Fm-3m Ir(111) on Pm-3m NbIr3(111) by r²SCAN+rVV10 => work of interfacial separation 6.04 J/m^2, shortest interatomic distance across the interface 2.72 Å, contact potential difference V$_{CPD}$ 0.248 eV
fcc Rh (100)/cubic LaZn (100), fit 3 by r²SCAN+rVV10 => work of interfacial separation 4.77 J/m^2, shortest interatomic distance across the interface 2.50 Å, contact potential difference V$_{CPD}$ 1.02 eV
rhombohedral HgIn (11$\bar{2}$0)/β′-NbRu (101) by r²SCAN+rVV10 => work of interfacial separation 2.55 J/m^2, shortest interatomic distance across the interface 2.84 Å, contact potential difference V$_{CPD}$ -0.425 eV
orthorhombic Cs$_2$S$_3$ (110)/rhombohedral Bi$_2$Te$_3$ (0001) by r²SCAN+rVV10 => work of interfacial separation 0.204 J/m^2, shortest interatomic distance across the interface 3.42 Å, interfacial dipole energy -1.04 eV